First-principles data

According to GGA-PBE, Pt1 Si4 Ta2 W1 [No. 6] has a shortest W–X distance (X in the first shell) of 2.467 angstrom and a distance from W to its farthest first-shell neighbor of 2.624 angstrom.

According to GGA-PBEsol, ordered W0.375Mo0.625N [No. 8] has a shortest W–X distance (X in the first shell) of 2.112 angstrom and a distance from W to its farthest first-shell neighbor of 2.206 angstrom.

At the GGA-PBE level, Ag1 W3 [No. 10] shows a shortest W–X distance (X in the first shell) of 2.597 angstrom and a distance from W to its farthest first-shell neighbor of 3.369 angstrom.

According to GGA-PBEsol, hübnerite (MnWO4) has a shortest W–X distance (X in the first shell) of 1.807 angstrom and a distance from W to its farthest first-shell neighbor of 2.125 angstrom.